Computed values

r²SCAN ΔSCF on r²SCAN+rVV10 geometries run on dehydrated a-SiO₂ surface carrying free OH groups (1.4 per nm²) alongside strained, exposed Si atoms, N atom (bonded to 2 C and Si, and to Si of the surface) of intact adsorbed SiH3(NiPr2), coverage = 0.69/nm2 (remark: not checked against measurements; one small patch, and a learned potential made the glass; the surface is metastable, as it has a lower form; at best metastable, as a reacted form is lower) finished: core-level N 1s binding-energy shift (relative to N bonded to 2 C and Si in gaseous SiH3(NiPr2)) = 2.05 eV, initial-state part of the N 1s shift (relative to N bonded to 2 C and Si in gaseous SiH3(NiPr2)) = 3.17 eV, final-state (screening) part of the N 1s shift (relative to N bonded to 2 C and Si in gaseous SiH3(NiPr2)) = -1.12 eV
PBEsol ΔSCF on r²SCAN geometries run on β-silicon nitride (space group P6₃/m), Ag_Si, charge -3, atom: N with 2 Si at 1.62 Å and 1 Ag at 2.24 Å, 2.2 Å from the defect (remark: such values missed their lab check) finished: core-level N 1s binding-energy shift (relative to the same site in the perfect crystal) = -3.41 eV, core-level N 1s binding-energy shift (relative to the mean over N's sites in the perfect crystal) = -3.69 eV